Computed values

Within PET-OMAD-S (machine-learned potential), OsSbSe (P21/c) is found to have a volume of 19.8 Å^3/atom. Within RPBE, the (010) surface of TaNbSe3 (P21/m) (5.2 Å film) (remark: doubtful: it includes the strain energy of another functional's geometry) is found to have a specific surface energy of 0.48 J/m². RbAuS (Cmcm) was studied in r2SCAN (remark: doubtful: it includes the strain energy of another functional's geometry), where its E_f equals -0.90 eV per atom. InAlAs2 (R3m) was studied in PBEsol, where its a-axis lattice constant equals 4.161 Å and its c-axis length equals 40.80 Å.